Calculated properties

r2SCAN+rVV10 predicts that AgCuIBr (No. 186) has a net moment of 0.00 μB per atom.
r2SCAN gives GdO(OH) (P-421m) a computed band gap of 4.88 eV.
r2SCAN predicts that Ni5CuSiAs2 (No. 38) has a volume of 12.1 Å³ per atom.
r2SCAN+rVV10 gives SrSiS3 (No. 19) a volume of 23.6 Å³ per atom.
r2SCAN gives potassium hexafluororuthenate(V) (KRuF6) (No. 148) an energy of formation of -2.38 eV per atom.
HSE06 predicts that NiFe2TiO6 (No. 146) has a net moment of 0.80 μB per atom.
r2SCAN+U with independent particles and HSE06's gap, at long wavelengths gives LiMnF4 (P21/c) (gap: HSE06, wavelength: 589, thickness: 500) a long-wave refractive index by independent particles of 1.56 and a long-wave birefringence by independent particles of 0.070.
HSE06 predicts that Be(HCO3)(OH) (Cc) has a computed least direct gap of 7.94 eV, a density of 1.90 g/cm³ and an energy above competing phases of 53 meV/atom.
rev-vdW-DF2 predicts that TlLuHgSe3 (No. 63) has a density of 8.31 g/cm³ and an energy above competing phases of 50 meV/atom.
r2SCAN+rVV10 gives Cu2SnS3 (C222) an energy of formation of -0.42 eV per atom. Experimentally, Cu2SnS3 (phase not stated) has a formation enthalpy of -242.6 kJ/mol (298 K, EMF).
r2SCAN predicts that MoCoP (No. 189) has a density of 8.60 g/cm³, a cohesive energy of 5.13 eV/atom and a states at Fermi level of 0.514 per eV per atom.
r2SCAN predicts that RbCuHfS3 (No. 63) has a net moment of 0.00 μB per atom.